r2SCAN predicts that MnCo6As4 (P-6m2, hexagonal) has a Mn-3d N(EF) per eV per Mn atom of 0.17, a Co-3d N(EF) per eV per Co atom of 0.55, an As-4s N(EF) per eV per As atom of 0.031 and an As-4p N(EF) per eV per As atom of 0.20.